Computed values

| compound | symmetry | case | theory | remark | result |
|---|---|---|---|---|---|
| CH3 adsorbed on bare TiN(100) | - | coverage 0.86 per nm², intact | r²SCAN+rVV10 | - | shortest C-Ti bond length between adsorbate and surface 2.16 Å; largest change in C-H bond length on adsorption 0.018 Å |
| Pt(MeCp)Me3 adsorbed on hydroxylated rutile SnO2(110), with 4.7 terminal OH and 4.7 bridging OH per nm² | - | adsorbed as the whole molecule, 0.78 per square nanometre | RPBE-D3//r²SCAN+rVV10 | not checked against measurements; the gap nearly closes, so it's sensitive to the cell and method; depends on the slab's thickness | ΔE_ads (negative means binding) -0.64 eV |
| gaseous Ge(NEt2)2 | - | - | PBE0-D3(BJ) | - | Ge-N bond distance, center to ligand 1.846 Å; IAO atomic charge at the Ge centre 0.51 e; q_Bader(Ge), central atom 1.05 e |
| amorphous Ga-Zn mixed oxide with a molar Ga-to-Zn ratio of 1:2 | - | Zn atom (neighbours O at 1.89, 2.01, 2.07 and 2.14 Å; nearest metal Zn at 2.79 Å; 2.21 Å from the defect) at an O vacancy (charge +1; the missing O was bonded to 2 Ga and 1 Zn; nearest metals Ga at 1.7 Å, Ga at 1.7 Å, Zn at 2.2 Å, Zn at 2.7 Å and Zn at 3.6 Å) | HSE06 on r²SCAN geometries | a learned potential made the glass; this form is never the stable one in HSE06 | s-orbital spin population in the atom's PAW sphere -0.001 electrons; p spin population ρp inside the atom's PAW sphere 0.003 electrons; d-projected spin population within the atomic PAW sphere 0.006 electrons |
| pair of neutral F and Xe atoms in vacuum | - | lowest electronic state found, relative to the separated-atom limit | scalar-relativistic r²SCAN | not checked against measurements | two-body interaction energy at 0.2 Å separation 8769.2 eV; two-body interaction energy at 0.25 Å separation 5402.1 eV; two-body interaction energy at 0.3 Å separation 3576.0 eV; two-body interaction energy at 0.35 Å separation 2495.4 eV; two-body interaction energy at 0.4 Å separation 1785.9 eV; two-body interaction energy at 0.45 Å separation 1292.3 eV |
| silanol-terminated alpha-cristobalite SiO₂ (101) surface, 4.9 OH nm⁻², all single silanols | - | etch step (*O)3Si(CH3) + O(g) → (*O)3Si(CH2•) + OH(g) (O• taking H), 1.63 nm² supercell | transition-state theory on HSE06-D3(BJ)//r²SCAN+rVV10 | this method missed its lab check on barriers; semilocal DFT tends to lower or remove radicals' barriers | log10 of the rate in s⁻¹ at which a free site reacts over the barrier with the gas at 1 Torr, 25 °C 4.8; log10 of the rate in s⁻¹ at which a free site reacts over the barrier with the gas at 1 Torr, 250 °C 4.5; log10 of the rate in s⁻¹ at which a free site reacts over the barrier with the gas at 1 Torr, 600 °C 4.4; log10 of the surface reaction rate constant in s⁻¹ at 25 °C, from the adsorbed state 10.5; log10 of the surface reaction rate constant in s⁻¹ at 250 °C, from the adsorbed state 11.3 |
| amorphous Si4O5N2 | - | one triplet O2 molecule, at one cell's lowest site, centred 2.67 Å from the nearest atom of the undisturbed glass, closest contact O to O 2.77 Å | PBE0-D3(BJ) on r²SCAN+rVV10 geometries | not checked against measurements; a learned potential made the glass; the search can miss sites where the gas takes an electron or reacts | ΔE_sol (free gas → dissolved state, negative if exothermic) -0.09 eV |
| Hf–N bond cleavage in Hf(OH)₃-NHHf(OH)₃ (a cluster model of an oxidized hafnium nitride surface) by OH⁻ in aqueous solution | - | explicit solvation by 3 extra waters, 1 molar etchant, hydrolytic mechanism | ωB97M-V/C-PCM//B3LYP-D4 | this method missed its lab check; the change with temperature is unreliable; the metal has fewer neighbors than in many solids, so may react far more easily than its film; the metal may hold too few waters; ωB97M-V's barriers on metals are below measured ones; forms with a further bridge, which can be much lower, were left out | lg(k/s⁻¹) per bond from Eyring theory at 80 °C and c(etchant) = 1 mol/L 6.1 |
| gas-phase reaction SiH3(NH2) → SiH2(NH2) + H | - | - | PBE0-D3(BJ) | - | reaction enthalpy for bond cleavage at 298 K 358.1 kJ mol⁻¹; molar reaction entropy Δ_rS_m at 298 K and 1 bar 114 J/(mol K) |
| the reaction Ru(chd)(CO)3* + O* → Ru(CO)3* + cyclo[CH(O)CH2CH2CHCHCH]* on Ru(10-15) | - | chd: 1,3-cyclohexadiene | RPBE//rev-vdW-DF2 | this method puts whole depositions too far uphill | energy of reaction with all species adsorbed separately -0.34 eV |
| clean α-Al₂O₃(0001) surface with an adsorbed Re_4 cluster | - | unreacted with the surface | HSE06+D3(BJ)//r²SCAN+rVV10 | the same calculation in r2SCAN+rVV10 missed its lab check; the program warned about an electronic state; the flat form isn't level | energy of the heaped or upright form less the flat-lying form 0.36 eV |
| B2 nickel monoaluminide | - | point defect Sc_Al | GGA-PBEsol | not checked against measurements | V_rel 6.9 Å^3; biaxial strain coefficient of the formation energy, (001) plane, tensile strain positive -51 meV/%; strain coefficient of the formation energy for uniaxial stress along [100], tension positive -16 meV/% |
| the gas-phase ion-pair formation e⁻ + GeF2Cl2 → GeFCl2⁺ + F⁻ + e⁻ | - | - | CCSD(T)//ωB97X-D3(BJ) | not checked against measurements | 0 K thermochemical limit for the reaction 10.78 eV |
| F/Si(100)-(2×1) (1 ML, one F per dimer atom) | - | surface F atom (bonded to Si; 0.5 Å below the adsorbate-free surface's top heavy atom) beside intact adsorbed MoO2Cl2, surface coverage 0.85 nm⁻² | r²SCAN on r²SCAN+rVV10 geometries | a bond of the surface opens | ground-state Bader charge of F -0.86 e; Bader charge of F with the core hole (hole charge included) -0.06 e |
| Sb on Se's site in free-standing monolayer 2H-WSe2 | - | - | rev-vdW-DF2 | not checked against measurements | q = 0 formation energy w.r.t. solid Sb and solid Se 2.19 eV |
| SiBrI₃* → SiI₃* + Br* on the Si-terminated tetragonal MoSi₂(112) surface | - | - | harmonic transition-state theory on rev-vdW-DF2 | this method missed its lab check on barriers | log10(k1/s⁻¹), forward step, T = 200 °C 10.7; log10(k1/s⁻¹), forward step, T = 300 °C 11.1; log10(k1/s⁻¹), forward step, T = 400 °C 11.4; log10 of the reverse rate constant in s⁻¹ at 300 °C, per site at unit coverages -2.7; log₁₀ of the surface reaction probability per collision from the gas phase at 300 °C -0.1 |
| wurtzite-phase Al₀.₆₇Sc₀.₃₃N (0001) layer between two grounded Ti-terminated TiN (111) contacts | - | 8 cation planes thick, ordered alloy with zigzag chains of the rarer cation, rock-salt TiN strained to fit the film, abrupt single-domain model, with 2/3 N added for each outermost cation at its top interface, polarized away from the top interface | LDA on r²SCAN+rVV10 geometries | not checked against measurements; the electrode is strained by up to 5.6%; an electrode reconstructed; includes any change in the interface's reconstruction | uncorrected E_form relative to the stoichiometric interface, with the nitrogen chemical potential set by N₂ at 0 K -0.98 eV per N added |
| monoclinic IGZO | P2/m | V_O–Al_Zn, cation-ordered structure, O site coordinated by 3 In + 1 Zn, average distance 2.12 Å, total magnetic moment 1 μB for q = +2 and 0 μB for q = +1, metastable configuration for q = +1 | HISS | one charge is never the lowest (negative U); the pair isn't bound at some charges; this method missed its lab check | transition level ε(+/2+) measured from the VBM 3.14 eV; transition level ε(+/2+) measured down from the CBM 0.90 eV |
| HfZrO4 | Pc | interstitial H, polar orthorhombic phase, Hf and Zr in alternate (001) planes, charge +1, C1 symmetry, local vibrational mode: the highest of 3, mainly a stretch of O-H | r²SCAN | - | harmonic frequency shift on replacing the defect's hydrogen with deuterium -973.5 cm^-1; harmonic H/D frequency ratio with the defect's H replaced by D 1.375; Δω_harm (¹⁶O → ¹⁸O at an O site 0.97 Å from the defect H) -11.1 cm^-1 |
| +2 charged peroxide defect (self-trapped holes) in amorphous indium gallium zinc oxide (In:Ga:Zn = 3:1:2) | - | on atoms within a few Å of an O site at the top of the valence band, originally bonded to Zn at 1.95 Å, Zn at 2.00 Å, In at 2.08 Å, Zn at 2.39 Å | r²SCAN | a learned potential made the glass; not checked against measurements, and a related check on crystals missed; a single hole may be bound too weakly; one site in one model; the holes would rather be in the valence band | effective U of the defect -0.59 eV |
| pair of neutral Mo and Sb atoms in vacuum | - | lowest electronic state found, relative to the separated-atom limit | scalar-relativistic ωB97M-V | not checked against measurements | two-body interaction energy at 1.4 Å separation 50.09 eV; two-body interaction energy at 1.5 Å separation 33.42 eV; two-body interaction energy at 1.6 Å separation 22.01 eV; two-body interaction energy at 1.8 Å separation 7.892 eV; two-body interaction energy at 2 Å separation 1.724 eV; two-body interaction energy at 2.2 Å separation -0.760 eV |
| amorphous HfO2 between TiN(001) electrodes with 5.2 more O per nm² | - | O atom (bonded to 3 Hf at 2.03 to 2.16 Å; 2.2 Å from the defect's centre; 4.1 Å into the amorphous HfO2 from the electrode's outer plane) at an O vacancy (4.2 Å into the amorphous HfO2 from the electrode's outer plane) in a stack | PBEsol ΔSCF on r²SCAN geometries | atoms' shifts narrowly missed their lab check; one small model of the interface; the stack has a lower, rebuilt form; includes a wider rearrangement of the stack; the shift's zero is unsure by a few tenths of an eV | O 1s binding energy shift with respect to the average in defect-free amorphous HfO₂ at 3–5.5 Å from the metal 0.45 eV; initial-state part of the O 1s XPS chemical shift, measured from the mean line position 3–5.5 Å away from the metal in amorphous HfO₂ with the defect absent 0.43 eV; O 1s core-level shift due to final-state effects, taking as reference the mean line 3 to 5.5 Å from the metal in the defect-free amorphous HfO₂ layer 0.02 eV |
| the gas-phase dissociative ionization e⁻ + Rh(allyl)(CO)2 → Rh(CO)2⁺ + allyl + 2 e⁻ | - | - | PBE0-D3(BJ)//ωB97X-D3(BJ) | not checked against measurements; a ground state's spin is unsure | 0 K thermochemical limit for the reaction 11.03 eV |
| surface reaction AlF₂I* → AlFI* + F* on the Al-terminated γ-TiAl(110) surface | - | - | RPBE//rev-vdW-DF2 | - | reaction barrier measured from the adsorbed reactant 0.59 eV; transition-state energy relative to the gas-phase reactant -1.00 eV |